Computed values

When C substituting for N (CN) in In4NAs3 (P-4m2) (1 of 4 replaced) is calculated with HSE06 (remark: doubtful: it includes the strain energy of another functional's geometry), the ΔE_sub is 2.36 eV.